Computed values

[PBEsol] WNbTa₄ in C2/m, no. 12, under biaxial strain of +0.8% in the (010) plane (remark: without LO-TO splitting): highest-frequency Γ mode without LO–TO splitting = 206 cm^-1
[HSE06] Ca4Sn2Te3Se3 in C2/m: calculated band gap = 1.8 eV
[r2SCAN] ordered NbAs₀.₁₂₅P₀.₈₇₅ in Cmm2, no. 35, at 12 gigapascals (remark: without LO-TO splitting): highest-frequency Γ mode without LO–TO splitting = 433 cm^-1
[SevenNet-l3i5 (machine-learned potential)] SnCuO₃ in Pnma, no. 62: lowest q = 0 optical phonon frequency ν_opt (minus sign if imaginary) = -149.4 cm^-1
[PBEsol] Sr2ZnAl in R3m: enthalpy of formation = -0.2 eV per atom
[PET-OMAD-S (machine-learned potential)] ZnRhTi₂ in Fm3̄m, no. 225 (remark: without LO-TO splitting): highest-frequency Γ mode without LO–TO splitting = 228 cm^-1
[r²SCAN+D3(BJ)] SnCuAg in Pmc2₁, no. 26 (remark: doubtful: it includes the strain energy of another functional's geometry): enthalpy of formation = 0.2 eV per atom
[SevenNet-l3i5 (machine-learned potential)] Ga₂Zn₂LuSr in P3̄m1, no. 164 (remark: without LO-TO splitting): highest-frequency Γ mode without LO–TO splitting = 192 cm^-1
[r2SCAN] CdK₂FCl₃ in Immm, no. 71: average ε∞ = 2.536, n_avg (long-wavelength limit, mean over directions) = 1.592
[WC] ordered Hf₀.₅Zr₀.₅SeTe in P3̄m1, no. 164: density of states within about 0.2 eV of the Fermi energy = 0.249 states/eV per atom
[r²SCAN-L] ZnCd₆Te₇ in R3m, no. 160 (remark: doubtful: it includes the strain energy of another functional's geometry): enthalpy of formation = -0.5 eV per atom
[PBEsol] PdV₂SrSe₈ in P3̄, no. 147 (remark: doubtful: the gap is so narrow that the bands may be inverted): average electron effective mass = 0.48 m₀